DFT results

Within DFT-PBE, anatase hafnium oxide (remark: doubtful: it includes the strain energy of another functional's geometry) is found to have an energy relative to the fluorite phase of -69.74 meV atom⁻¹.
anatase-type zirconia [#141] was studied in revPBE (remark: doubtful: it includes the strain energy of another functional's geometry), where its energy relative to the fluorite phase equals -112.9 meV atom⁻¹.